Computed values

Q: What does LDA give for Ca<sub>3</sub>PdAg<sub>2</sub> [P4/mmm] (remark: doubtful)?
A: The DOS near E<sub>F</sub> (about ±0.2 eV) is 0.512 states/eV per atom.

Task: estimate the r²SCAN result for ordered WSi<sub>0.25</sub>Ge<sub>1.75</sub> [Imm2].
Answer: mean separation ⟨d⟩ between germanium and its 10 closest neighbors 2.713 Å